When Sr₅Al₅Sb in P-6m2 is calculated with r²SCAN, the resistivity times mean free path along worst axis is 430 ×10⁻¹⁶ Ω m².
We ran r²SCAN on NaCa₂Si₃O₈(OH) in P-1 and found that its elastic constant (C44) is 67.6 GPa, its elastic constant (C55) is 27.5 GPa, its elastic constant (C66) is 34.6 GPa, its elastic constant (C14) is -0.5 GPa, its elastic constant (C15) is -0.7 GPa and its elastic constant (C16) is -4.6 GPa.
We ran r²SCAN on Zr3PdAu2Al3 in P-62m and found that its absorption of a small sphere in water (400 to 700 nm) is 14 μm²/μm³ and its absorption of a small sphere in water (700 to 1350 nm) is 4.5 μm²/μm³.
We ran r²SCAN on YTiGe in P4/nmm (remark: metallic, and in good metals electrons carry most of the heat) and found that its bulk over shear modulus is 1.51, its longitudinal sound speed is 5.60 km/s, its transverse sound speed is 3.32 km/s, its mean sound speed is 3.68 km/s, its Debye temperature is 396 K and its minimum lattice thermal conductivity is 0.89 W/(m K).
We ran r²SCAN on Y₃Ni₃Cu in Cmcm and found that its width of hyperbolic range is 0.00 eV and its mean interband ε2 from 800 to 2500 nm is 41.
When Ta₃Mo₂ in R-3m is calculated with r²SCAN, the energy of formation is -0.18 eV/atom.
When Mg₃HfZn₄ in I4/mmm is calculated with r²SCAN, the interband ε2 (0.5 eV) is 60, the interband ε2 (0.75 eV) is 46, the interband ε2 (1 eV) is 43, the interband ε2 (1.25 eV) is 32, the interband ε2 (1.5 eV) is 33 and the interband ε2 (2 eV) is 22.
We ran r²SCAN+SOC on BaYIO₆ in P312 and found that its valence spin splitting is 0.00 meV and its conduction spin splitting is 0.00 meV.